| crystal | space group | theory | density of states within about 0.4 eV of the Fermi level [states/eV per atom] |
|---|---|---|---|
| Y$_3$AlO | Pm$\bar{3}$m, cubic | DFT-r2SCAN | 0.565 |